DFT results

Ni₂InGeO₆ [P1] by r2SCAN+U → DOS effective mass m_d* of the conduction band 8.3 m_e, conduction-band effective DOS at 300 K 6e+20 cm⁻³, separation between the lowest conduction band and the next one of the same spin 1.80 eV, effective mass of a hole (m*_h) 5.5 m_e, hole density-of-states effective mass 6.7 m_e, effective density of states in the valence band at 300 K 4.4e+20 cm⁻³
CsAuSe₂S [C2/c] by r2SCAN+rVV10 → DOS effective mass m_d* of the conduction band 0.50 m_e, conduction-band effective DOS at 300 K 8.9e+18 cm⁻³, energy separation between the two lowest conduction bands 0.41 eV, effective mass of a hole (m*_h) 0.93 m_e, hole density-of-states effective mass 1.4 m_e, effective density of states in the valence band at 300 K 4.1e+19 cm⁻³
RbLiZnO₂ [I4̄m2] by DFT-r2SCAN → DOS effective mass m_d* of the conduction band 0.35 m_e, conduction-band effective DOS at 300 K 5.2e+18 cm⁻³, energy separation between the two lowest conduction bands 2.97 eV, effective mass of a hole (m*_h) 3.4 m_e, hole density-of-states effective mass 7.1 m_e, effective density of states in the valence band at 300 K 4.8e+20 cm⁻³
RbIrH₂Cl₈ [P1̄] by r2SCAN+rVV10 → DOS effective mass m_d* of the conduction band 15 m_e, conduction-band effective DOS at 300 K 1.4e+21 cm⁻³, separation between the lowest conduction band and the next one of the same spin 0.00 eV, effective mass of a hole (m*_h) 6.7 m_e, hole density-of-states effective mass 8.5 m_e, effective density of states in the valence band at 300 K 6.2e+20 cm⁻³
Na₂RaFeV₂O₈ [C2/m] by r2SCAN+U → DOS effective mass m_d* of the conduction band 2.4 m_e, conduction-band effective DOS at 300 K 9.2e+19 cm⁻³, separation between the lowest conduction band and the next one of the same spin 0.16 eV, absolute energy difference between the majority- and minority-spin conduction band edges 0.20 eV, effective mass of a hole (m*_h) 3.5 m_e, hole density-of-states effective mass 2.3 m_e
ZrBr3 [P63/mcm] by r2SCAN+rVV10 → DOS effective mass m_d* of the conduction band 3.4 m_e, conduction-band effective DOS at 300 K 1.6e+20 cm⁻³, separation between the lowest conduction band and the next one of the same spin 0.00 eV, effective mass of a hole (m*_h) 0.16 m_e, hole density-of-states effective mass 2.3 m_e, effective density of states in the valence band at 300 K 8.6e+19 cm⁻³
Rb4As2Se5 [Cm] by r2SCAN+rVV10 → DOS effective mass m_d* of the conduction band 1.8 m_e, conduction-band effective DOS at 300 K 5.9e+19 cm⁻³, energy separation between the two lowest conduction bands 0.11 eV, effective mass of a hole (m*_h) 3.1 m_e, hole density-of-states effective mass 6.3 m_e, effective density of states in the valence band at 300 K 4e+20 cm⁻³
CdAt [P-3m1] by r2SCAN+rVV10 → DOS effective mass m_d* of the conduction band 0.13 m_e, conduction-band effective DOS at 300 K 1.2e+18 cm⁻³, energy separation between the two lowest conduction bands 2.07 eV, effective mass of a hole (m*_h) 0.44 m_e, hole density-of-states effective mass 1.3 m_e, effective density of states in the valence band at 300 K 3.8e+19 cm⁻³
CsGdZnTe₃ [Cmcm] by r2SCAN+rVV10 → DOS effective mass m_d* of the conduction band 3.0 m_e, conduction-band effective DOS at 300 K 1.3e+20 cm⁻³, separation between the lowest conduction band and the next one of the same spin 0.00 eV, effective mass of a hole (m*_h) 0.51 m_e, hole density-of-states effective mass 0.86 m_e, effective density of states in the valence band at 300 K 2e+19 cm⁻³
Sr5Cr3F19 [P1] by r2SCAN+U → DOS effective mass m_d* of the conduction band 4.2 m_e, conduction-band effective DOS at 300 K 2.1e+20 cm⁻³, separation between the lowest conduction band and the next one of the same spin 1.01 eV, absolute energy difference between the majority- and minority-spin conduction band edges 1.26 eV, hole density-of-states effective mass 23 m_e, effective density of states in the valence band at 300 K 2.7e+21 cm⁻³
InUBr₆ [R3̄] by r2SCAN+U → DOS effective mass m_d* of the conduction band 14 m_e, conduction-band effective DOS at 300 K 1.3e+21 cm⁻³, separation between the lowest conduction band and the next one of the same spin 0.01 eV, effective mass of a hole (m*_h) 2.9 m_e, hole density-of-states effective mass 3.6 m_e, effective density of states in the valence band at 300 K 1.7e+20 cm⁻³
Ba₄Bi₃F₁₇ [P1] by DFT-r2SCAN → DOS effective mass m_d* of the conduction band 7.9 m_e, conduction-band effective DOS at 300 K 5.6e+20 cm⁻³, energy separation between the two lowest conduction bands 0.18 eV, effective mass of a hole (m*_h) 7.9 m_e, hole density-of-states effective mass 8.1 m_e, effective density of states in the valence band at 300 K 5.8e+20 cm⁻³
NSe2 [P1] by r2SCAN+rVV10 → DOS effective mass m_d* of the conduction band 1.8 m_e, conduction-band effective DOS at 300 K 5.9e+19 cm⁻³, energy separation between the two lowest conduction bands 0.20 eV, effective mass of a hole (m*_h) 0.82 m_e, hole density-of-states effective mass 1.2 m_e, effective density of states in the valence band at 300 K 3.2e+19 cm⁻³
Ba₂OI₂ [Ibam] by r2SCAN+rVV10 → DOS effective mass m_d* of the conduction band 0.54 m_e, conduction-band effective DOS at 300 K 1e+19 cm⁻³, energy separation between the two lowest conduction bands 1.01 eV, effective mass of a hole (m*_h) 2.2 m_e, hole density-of-states effective mass 3.4 m_e, effective density of states in the valence band at 300 K 1.6e+20 cm⁻³
FeAlO3 [Pna21] by r2SCAN+U → DOS effective mass m_d* of the conduction band 9.4 m_e, conduction-band effective DOS at 300 K 7.2e+20 cm⁻³, separation between the lowest conduction band and the next one of the same spin 0.00 eV, absolute energy difference between the majority- and minority-spin conduction band edges 0.14 eV, effective mass of a hole (m*_h) 3.4 m_e, hole density-of-states effective mass 2.0 m_e
KInP2S7 [C2] by DFT-r2SCAN → DOS effective mass m_d* of the conduction band 3.4 m_e, conduction-band effective DOS at 300 K 1.6e+20 cm⁻³, energy separation between the two lowest conduction bands 0.47 eV, effective mass of a hole (m*_h) 2.0 m_e, hole density-of-states effective mass 3.0 m_e, effective density of states in the valence band at 300 K 1.3e+20 cm⁻³
Cs₂NaRuCl₆ [P3̄m1] by r2SCAN+rVV10 → DOS effective mass m_d* of the conduction band 11 m_e, conduction-band effective DOS at 300 K 9.7e+20 cm⁻³, separation between the lowest conduction band and the next one of the same spin 1.08 eV, effective mass of a hole (m*_h) 8.0 m_e, hole density-of-states effective mass 5.7 m_e, effective density of states in the valence band at 300 K 3.4e+20 cm⁻³
PS [P2₁/c] by r2SCAN+rVV10 → DOS effective mass m_d* of the conduction band 2.6 m_e, conduction-band effective DOS at 300 K 1e+20 cm⁻³, energy separation between the two lowest conduction bands 0.03 eV, effective mass of a hole (m*_h) 1.3 m_e, hole density-of-states effective mass 1.4 m_e, effective density of states in the valence band at 300 K 4.1e+19 cm⁻³
SrTc₂O₈ [R3̄] by DFT-r2SCAN → DOS effective mass m_d* of the conduction band 6.4 m_e, conduction-band effective DOS at 300 K 4.1e+20 cm⁻³, energy separation between the two lowest conduction bands 0.12 eV, effective mass of a hole (m*_h) 9.0 m_e, hole density-of-states effective mass 22 m_e, effective density of states in the valence band at 300 K 2.6e+21 cm⁻³
CsLi₂ScI₆ [R3̄] by r2SCAN+rVV10 → DOS effective mass m_d* of the conduction band 9.3 m_e, conduction-band effective DOS at 300 K 7.1e+20 cm⁻³, energy separation between the two lowest conduction bands 0.01 eV, effective mass of a hole (m*_h) 1.8 m_e, hole density-of-states effective mass 4.6 m_e, effective density of states in the valence band at 300 K 2.5e+20 cm⁻³
MgMn₂(PO₄)₂ [P1] by r2SCAN+U → DOS effective mass m_d* of the conduction band 0.39 m_e, conduction-band effective DOS at 300 K 6.2e+18 cm⁻³, separation between the lowest conduction band and the next one of the same spin 1.19 eV, absolute energy difference between the majority- and minority-spin conduction band edges 0.03 eV, effective mass of a hole (m*_h) 10 m_e, hole density-of-states effective mass 8.9 m_e
Ba₂NiUO₆ [Fm3̄m] by r2SCAN+U → DOS effective mass m_d* of the conduction band 35 m_e, conduction-band effective DOS at 300 K 5.3e+21 cm⁻³, separation between the lowest conduction band and the next one of the same spin 0.74 eV, absolute energy difference between the majority- and minority-spin conduction band edges 0.16 eV, effective mass of a hole (m*_h) 1.5 m_e, hole density-of-states effective mass 7.0 m_e
Tl₂Ba₂S₃ [C2/m] by r2SCAN+rVV10 → DOS effective mass m_d* of the conduction band 0.78 m_e, conduction-band effective DOS at 300 K 1.7e+19 cm⁻³, energy separation between the two lowest conduction bands 0.64 eV, effective mass of a hole (m*_h) 0.58 m_e, hole density-of-states effective mass 0.67 m_e, effective density of states in the valence band at 300 K 1.4e+19 cm⁻³
In₂GaI₈ [C2/m] by r2SCAN+rVV10 → DOS effective mass m_d* of the conduction band 2.6 m_e, conduction-band effective DOS at 300 K 1.1e+20 cm⁻³, separation between the lowest conduction band and the next one of the same spin 0.78 eV, effective mass of a hole (m*_h) 5.6 m_e, hole density-of-states effective mass 5.8 m_e, effective density of states in the valence band at 300 K 3.5e+20 cm⁻³